r²SCAN+rVV10 gives TaMoPt2Se8 in P-6m2, hexagonal (-0.8% uniaxial strain along [1-100]) an average DOS within approximately ±0.4 eV of the Fermi level of 0.509 states/eV per atom, an E_strain of 0.537 meV atom⁻¹ and a tension-positive uniaxial stress of -0.924 GPa.
mBJ predicts that Sr2GaTaO6 (strontium gallium tantalate) in I4/m, tetragonal (+0.5% biaxial strain in the (001) plane) (remark: doubtful) has a directionally averaged hole effective mass (harmonic mean) of 1.706 m₀.
BLYP+D3(BJ)-ATM gives La3LuO6 in Cm, monoclinic a formation energy of -3.69 eV atom⁻¹.
r2SCAN meta-GGA predicts that an isolated sheet of Bi3SbTe6 (+1.5% biaxial strain in its plane) has a valence band maximum below the vacuum level of 5.46 eV.
PBEsol+U predicts that BiFe2AlO6 in R3, rhombohedral (+2.4% shear strain between [1-100] and [0001]) has a largest local spin magnetic moment μ_spin of 4.277 Bohr magnetons.
optB88-vdW gives Ca2PbSnF8 in P4mm a calculated smallest direct gap of 3.668 eV.
DFT (PBE) predicts that BaSrHgAs2 in P3m1, trigonal (+4.5% uniaxial strain along [1-100], other dimensions held) has a calculated energy band gap of 0.00 eV.
r2SCAN meta-GGA gives Co4GeSi3 in R3, rhombohedral (-1% uniaxial strain along [11-20]) a unit cell dimension a of 6.252 angstrom, a lattice constant c of 7.735 angstrom, a mass per unit volume of 7.519 g/cc, an average nearest-neighbour interatomic distance of 2.305 angstrom, a shortest Ge nearest-neighbour distance of 2.348 angstrom and a maximum first-shell Ge–neighbour separation r_max of 2.762 angstrom.
DFT (PBE) predicts that an isolated sheet of CdMgBr4 has an average nearest-neighbour interatomic distance of 2.730 angstrom, an out-of-plane distance between the outermost atoms of 3.110 angstrom, a unit cell dimension a of 3.963 angstrom, a cell length b of 6.892 angstrom and a Mg-site bond length averaged over the 6 nearest neighbours of 2.719 angstrom.
r²SCAN+rVV10 gives Hf2Si (dihafnium silicide) in R-3m, rhombohedral (on the lattice of Ti2Si) an average DOS within approximately ±0.2 eV of the Fermi level of 0.267 states/eV per atom.
DFT-LDA predicts that CdZn2Te3 in I-4m2, tetragonal (remark: without LO-TO splitting) has a highest phonon wavenumber at q = 0 (without LO–TO splitting) of 203 cm^-1.
DFT (PBE) gives Co2GeSi in P21, monoclinic (-1.5% uniaxial strain along [001], other dimensions held) an average DOS within approximately ±0.4 eV of the Fermi level of 0.431 states/eV per atom, an E_strain of 2.616 meV atom⁻¹ and a tension-positive uniaxial stress of -4.848 GPa.